Q: What does r²SCAN+rVV10 give for a gain peak (mostly the symmetric O-C stretch of CH bonded to two O) in the infrared difference spectrum (after less before, reacting groups only, field normal to the surface, 20 cm-1 line width) of the step O-HfCl3* + HCOOH → O-HfCl2(O2CH)* + HCl (earlier: HfCl4 binds at O-H and loses Cl as HCl) on α-cristobalite SiO2(101) with a single-silanol density of 4.9 nm⁻² (1.6 nm² per periodic cell) (remark: not checked against measurements; the product may have lower forms)?
A: The IR band strength gained per cell, quoted for a single line with the same peak height is 13 km/mol.

Task: estimate the r²SCAN+rVV10 result for a gain peak (mostly the Ge-H stretch of GeH bonded to Ge and two Si) in the infrared difference spectrum (after less before, reacting groups only, field normal to the surface, 20 cm-1 line width) of the step SiH2* → SiH* + H* (bridging neighbouring atoms of two dimers in one row (Ge and Ge)) on otherwise clean Si(001)-2×1, with its top layer of Ge (2.4 nm² cell) (remark: not checked against measurements; the product may have lower forms).
Answer: IR band strength gained per cell, quoted for a single line with the same peak height 18 km/mol